## L12 PdCu$_3$ (#221)
PBE results
B$_0$: 146 GPa

## ordered Si$_{0.5}$Ge$_{0.5}$ (#164)
PBE results
B$_0$: 74 GPa

## Ga$_3$InP$_3$Sb (#25)
PET-OMAD-S (machine-learned potential) results
B$_0$: 67 GPa

## AuCu$_3$ (#221), on the lattice of AuAg3
PET-OMat-S (machine-learned potential) results
B$_0$: 35 GPa
experiment: unstrained AuCu3 (phase not stated): bulk modulus = 151.8 GPa (300 K, cubic, from single-crystal elastic constants)

## Mg3Al (Pm-3m)
PBEsol results
B$_0$: 47 GPa

## zirconium trisulphide (ZrS$_3$) (#11), on the lattice of TiS3
PET-OMat-S+D3(BJ) (machine-learned potential) results
B$_0$: 90 GPa

## ordered Ta$_{0.5}$Nb$_{0.5}$N (#187)
PBE results
B$_0$: 327 GPa

## LaSc$_2$BO$_6$ (#155)
MACE-MPA-0 (machine-learned potential) results
B$_0$: 116 GPa

## Al4Se3S (P3m1)
PET-MAD-S 1.6+D3(BJ) (machine-learned potential) results
B$_0$: 33 GPa

## ordered AlAs$_{0.5}$Sb$_{0.5}$ (#8), Cm order with 50% unlike pairs
MACE-MPA-0 (machine-learned potential) results
B$_0$: 61 GPa

## InBSb2 (P3m1)
PET-OMat-S (machine-learned potential) results
B$_0$: 48 GPa

## vanadium metal (V) (#229)
r²SCAN results
B$_0$: 198 GPa
experiment: bulk modulus = 156 GPa (bcc)

## Hf$_4$CN$_3$ (#221), at 7.5 GPa
PBEsol results
B$_0$: 308 GPa

## Sr2CuTeO6 (I4/m)
SevenNet-0 (machine-learned potential) results
B$_0$: 109 GPa

## Mg2HgSeTe2 (I-4m2)
MACE-MPA-0 (machine-learned potential) results
B$_0$: 36 GPa

## Ca$_2$TaSnO$_6$ (#123)
SevenNet-l3i5 (machine-learned potential) results
B$_0$: 135 GPa

## TaIrCo$_2$ (#123)
PBEsol results
B$_0$: 298 GPa

## cubic columbium carbide
PBEsol results
B$_0$: 322 GPa
experiment: bulk modulus = 296 GPa

## magnesium tin nitride (MgSnN$_2$) (#187)
MACE-MPA-0 (machine-learned potential) results
B$_0$: 125 GPa

## SiSe2 (Ibam), on the lattice of SiS2
optB88-vdW results
B$_0$: 39 GPa

## rock-salt LaAs (Fm-3m)
r²SCAN results
B$_0$: 70 GPa
experiment: bulk modulus = 92 GPa

## VSi (Fm-3m)
CHGNet 0.3.0 (machine-learned potential) results
B$_0$: 148 GPa

## LiAlSn$_2$O$_6$ (#146)
MACE-MPA-0 (machine-learned potential) results
B$_0$: 143 GPa

## fluorite-type NbH2 (Fm-3m)
PW91 results
B$_0$: 177 GPa

## Fe$_3$Co$_4$Pt$_5$ (#47)
EAM (force field) results
B$_0$: 207 GPa

## Ca$_3$BPO$_3$ (#194)
SevenNet-0 (machine-learned potential) results
B$_0$: 58 GPa

## SrCeO3 (P3m1)
PBE+U results
B$_0$: 103 GPa
experiment: SrCeO3 (GdFeO3-type perovskite, Pnma): bulk modulus = 110 GPa (isothermal, from high-pressure compression)

## MnNiCo$_6$ (#123)
MEAM (force field) results
B$_0$: 198 GPa

## Al$_3$NP$_2$ (#156)
r2SCAN+rVV10 results
B$_0$: 110 GPa

## β-cobalt metal
PBEsol results
remark: doubtful
B$_0$: 248 GPa
experiment: bulk modulus = 187 GPa (fcc)

## Ca$_2$MgZn$_3$O$_6$ (#146)
SevenNet-l3i5 (machine-learned potential) results
B$_0$: 98 GPa

## Sc3PbC (Pm-3m)
PBEsol results
B$_0$: 106 GPa